Simulation summary

Formula; Symmetry; Case; Theory; Result
AgBiOSe; P4/nmm; -; r2SCAN+rVV10; bulk modulus 86 GPa
Mg8Cd15SnS24; P1; (11-1) surface; DFT-r2SCAN; surface energy 0.4 J/m²
SrSiTeO6 (11-22) surface; P312; -; DFT-r2SCAN; surface energy 1.1 J/m²
GdLuO3; Pnma; -; DFT-r2SCAN; "density 9.19 g/cm³; energy above competing phases 46 meV/atom; cohesive energy 7.12 eV/atom"
3R-tantalum disulfide; -; scheme: MBD-FI, parts: layers; HSE06+TS; exfoliation energy in HSE06+TS 33.2 meV/Å²
bismuth cadmium aluminum oxide (BiCd2AlO6); R3; -; DFT-r2SCAN; formation energy -1.7 eV per atom
ScHf5N6; C2/m; dilute B solute; DFT-r2SCAN; "heat of solution of B on N's site -1.35 eV; heat of solution of B on N's site at saturation 0.17 eV; change of volume by one atom of B on N's site 4.8 Å³"
TaV2W2Si10; I4/mmm; (107) surface; DFT-r2SCAN; surface energy 2.3 J/m²
potassium copper arsenide (K3Cu3As2); R-3m; -; r2SCAN+rVV10; "elongation of the equilibrium shape 1; flatness of the equilibrium shape 1.8; share of the equilibrium shape on its main form of face 41 %; mean surface energy of the equilibrium shape 0.58 J/m²; formation energy of a 5 nm particle -0.256 eV per atom"
CuAl2-type Zr2Ni (310) surface; -; spin-restricted; r2SCAN+rVV10; surface energy 2.1 J/m²
SrPbGeO5; C2/c; (100) surface; DFT-r2SCAN; ionization energy 6.6 eV
BaRh2Ge4S6; Pbca; -; HSEsol; magnetic moment 0.0 μB per atom